Calculated properties

excess sulfur atom in a-TiSi, in one cell, at the highest saddle of the easiest endless path, with nearby atoms Ti 2.26, Si 2.29, Ti 2.33, Ti 2.39, Ti 2.51, Ti 2.83 Å away, without zero-point energy / PBEsol on rescaled r2SCAN geometries (remark: not checked against measurements; for H in metallic glasses such barriers are mostly above the measured ones; a learned potential made the glass) / permeability activation energy EΦ per atom referenced to ³S₂(g): 0.15 eV
reaction CO2* → CO* + O* on Ni-terminated δ-Ni2Si(100) (axes b < a < c) precovered with 5.7 CO per nm², lateral cell area: 1.05 nm² / harmonic transition-state theory on RPBE//rev-vdW-DF2 (remark: the layer rearranges into a higher form than its reference, and a lower one may exist) / log10(k_rev/s⁻¹) at 300 °C, per site at unit coverages: 0.9 / log10(reaction probability per collision from the gas) at 300 °C, site blocking by the layer ignored: -13.2
gaseous Ni(CO)2(NCMe)⁻, doublet, anion of: (acetonitrile)dicarbonylnickel / ωB97X-D3(BJ) / highest CO ligand spin population (Hirshfeld): 0.33 / Hirshfeld spin population on the acetonitrile ligand: 0.27
(101) surface of α-cristobalite SiO₂ with NH₂ at a coverage of 4.9 nm⁻², C atom (in C4H10AlO; bonded to H, O and 2 C) of the adsorbed product of the step N-H* + AlMe2(OiPr) → N-AlMe(OiPr)* + CH4, areal coverage of 0.61 per square nanometer / r2SCAN+rVV10 (remark: one of several forms of this termination; the surface is metastable, as it has a lower form; the product may have lower forms) / C–H bond length: 1.10 Å / C–O bond length: 1.42 Å / internuclear distance of the carbon-carbon bond: 1.52 Å / height along the surface normal, measured from the adsorbate-free slab's topmost heavy atom: 2.3 Å
elementary step SiH(CH₃)₃* → SiH(CH₃)₂* + CH₃* on Ru(0001) at an O precoverage of 9.8 nm⁻², lateral cell area: 1.02 nm² / optB88-vdW//rev-vdW-DF2 (remark: the same calculation in rev-vdW-DF2 missed its lab check on clean surfaces' barriers; the barrier may be too high, as the path starts above the reactants' lowest state; the layer rearranges into a higher form than its reference, and a lower one may exist; DFT didn't follow the whole path) / forward activation barrier from the adsorbed reactant: 1.72 eV
Si(110), with one F on each top Si atom, etch step (*Si)SiF3 + H2O(g) → *SiH + SiF3(OH)(g) (H2O breaking the last Si-Si back bond; once the site has reacted with 2 F2), 1.25 nm² cell / HSE06-D3(BJ)//r2SCAN+rVV10 (remark: its k-points omit Γ, so the gap may be too wide; may include the relief of strain in an etched pit) / calculated thin-slab band gap including surface states after the reaction step and removal of any gaseous product: 2.46 eV / E_HOMO of the reacted slab (E_vac = 0, any gas product removed): -7.42 eV / vacuum-aligned lowest unoccupied level of the product slab, free of gaseous products: -4.96 eV
Re_2/GaAs(110) (clean surface), most stable structure located, not reacted with the substrate / rev-vdW-DF2 (remark: the same calculation in r2SCAN+rVV10 missed its lab check; may include a change of the surface itself; an atom lies within the surface; rests on an intact structure that is metastable against reacting with the surface; the flat form isn't level) / energy per atom to break the cluster up completely into isolated adatoms on the surface: 0.84 eV / detachment energy of one atom to an isolated adatom: 1.68 eV / per-atom energy with the bulk metal as zero: 3.24 eV / Eb/n relative to isolated gas-phase atoms (positive = bound): 4.84 eV
inward diffusion of N at the Al/Ni-terminated NiAl(110) surface, the most weakly bound atom of an adsorbed layer of 5.7 N atoms/nm² (4 per cell), with the others left on the surface, from its most stable site up to 2.15 Å deep to that 2.15 to 4.3 Å deep / RPBE on rescaled rev-vdW-DF2 geometries (remark: not checked against measurements) / overall activation barrier Ea (not ZPE-corrected): 0.09 eV
gallium nitride (GaN), complex of a Mg-for-Ga substitution and a Mg-for-Ga substitution, charge -1, spin 1/2, about Cs symmetry, nucleus: N with 3 Ga at 1.91 to 1.92 Å and 1 Mg at 2.06 Å, 3.2 Å from the atom with the most spin / HSE06 / p-orbital spin population in the atom's PAW sphere: 0.050 electrons
H₂O₂-mediated Y–O bond scission in the Y₂O₃ model cluster YF₂(H₂O)-OY(OH)₂(H₂O) in water without cleavage of the etchant's O–O bond, explicit solvation by 3 further H2O, 1 mol dm⁻³ etchant, mechanism in which the metal first coordinates the new ligand / ωB97M-V/SMD//B3LYP-D4 (remark: this method missed its lab check; includes the metal's uptake of water; the metal may hold too few waters; forms with a further bridge, which can be much lower, were left out) / relative electronic energy of the third intermediate, uncleaved bond and a newly bound group other than H2O on the metal, referenced to the infinitely separated reactants: -160.2 kJ mol⁻¹ / relative electronic energy of TS4 (Y–O bond breaking, separated reactants set to zero): -128.2 kJ mol⁻¹
monoclinic zirconia, V_O, fourfold-coordinated O site, neutral, defect concentration 1×10²⁰ cm⁻³, directionally averaged / HSE06 (partly with r2SCAN force constants) + T-matrix and Boltzmann transport (remark: the same calculation in r2SCAN missed its lab check; the host's anharmonic force constants fit less well than usual; a lower structure may have been missed; this charge state may not be the stable one) / phonon thermal conductivity kph at room temperature for a Casimir length of 20 nm: 4.98 W/m·K / phonon thermal conductivity kph at room temperature for a Casimir length of 100 nm: 7.25 W/m·K / phonon thermal conductivity kph at room temperature for a Casimir length of 1000 nm: 9.43 W/m·K
non-crystalline In–Ga–Zn oxide with [In]:[Ga]:[Zn] = 3:2:1, O atom (bonded to 2 Ga and 1 Zn; 3.06 Å from the defect) at an O vacancy (charge +2; the missing O was bonded to 2 In, 1 Ga and 1 Zn; nearest metals In at 2.5 Å, Zn at 2.5 Å, In at 2.6 Å, Ga at 3.1 Å and Ga at 3.1 Å) / r2SCAN (remark: not checked against measurements; a learned potential made the glass; without the cell's charged background, about 0.2 eV higher per unit of positive charge; with the core hole its sign may differ) / initial-state chemical shift of the O 1s binding energy from its mean in the defect-free film: -0.67 eV / initial-state oxygen 1s core-electron binding energy minus that of the same atom without the defect: -0.14 eV